Calculated properties

* Ta-Ti-W compound TaTiW2 in P2/m: DFT (r2SCAN) total EPC strength λ 0.644, mean free path le of conduction electrons at room temperature 4.694 nm
* Ti-Au-Al compound TiAuAl in Immm: DFT (r2SCAN) total EPC strength λ 0.659, mean free path le of conduction electrons at room temperature 2.889 nm